## Ni2In3 (0001) (P-3m1, No. 164), 10.5 Å film
LDA results
remark: doubtful: it includes the strain energy of another functional's geometry
E_surf: 1.31 J/m²